W2Co3Al in Cmmm, on the lattice of Ti2Co3Al / PBEsol+DMFT / largest lasting moment of a d shell in the paramagnet 0.749 μB / largest instantaneous moment of a d shell 1.551 μB / mass enhancement of the quasiparticles 1.891
LaYCo2 in Amm2 / PBEsol+DMFT / largest lasting moment of a d shell in the paramagnet 0.482 μB / largest instantaneous moment of a d shell 1.490 μB / mass enhancement of the quasiparticles 1.874